Computed values

According to r²SCAN with independent particles and HSE06's gap, where absorption reaches 1 per μm, ordered Cs0.5Rb0.5Br3 [R-3m] (remark: by direct transitions alone, 0.22 eV above the indirect gap) has a photon energy at α = 1 × 10⁴ cm⁻¹ of 3.33 eV.
According to r2SCAN meta-GGA, CuAu-ordered CuGaS2 [P-4m2] (temperature: 300) has a highest principal lattice thermal conductivity (LTC) at room temperature from an r2SCAN phonon BTE calculation of 13.38 W/m·K, an average LTC at room temperature excluding isotope scattering, from r2SCAN Boltzmann transport calculations of 12.67 W/m·K, a Γ_4ph/Γ_total of heat-carrying phonons at room temperature (r2SCAN, BTE) of 14 % and a cutoff MFP giving half of the total lattice thermal conductivity at room temperature by the BTE with the r2SCAN meta-GGA of 178.1 nm.
According to r²SCAN+rVV10, CeTh2O6 [I4/mmm] has a magnetization M of 0.00 μB per atom.
According to r²SCAN+rVV10, Na2CaMgSb2 [Pmc2_1] has a magnetization M of 0.00 μB per atom.
According to r²SCAN+rVV10 with independent particles and r²SCAN+rVV10's gap, K2AgAs [Cmcm] has an ε_∞ (IPA) of 7.29 and a spread in the absorption edge across light polarizations of 0.15 eV.
According to PBEsol, for the best-conducting or the mean polarisation, Mg2AuAl3 [P6_3/mmc] (wavelength: 300, thickness: 10) has a lowest plasmon energy for the electric field along the most conductive direction or averaged over directions of 14.40 eV.
According to r²SCAN+rVV10, GaTeBr [P3m1] has a volume per atom of 32.1 A^3/atom.
According to HSE06 hybrid DFT, ordered Cs0.2Li0.8Cl [Pmc2_1] has a calculated electronic band gap of 6.75 eV.